With PET-MAD-S 1.6+D3(BJ) (machine-learned potential), we obtain for GeSiO4 [Cmmm] (+1.5% uniaxial strain along [100]) a volume of 8.6 Å³/atom.
Calculations on Ge5SnN8 [Pm, no. 6] ((100) plane strained biaxially by +1%) with r²SCAN yield a volume of 13.1 Å³/atom.
With GGA-PBE, we obtain for LaScCO [R3m, no. 160] a volume of 15.6 Å³/atom.
With GFN1-xTB (tight binding), we obtain for SiGe5 [I-4m2, no. 119] (external pressure of 3 GPa) a volume of 23.1 Å³/atom.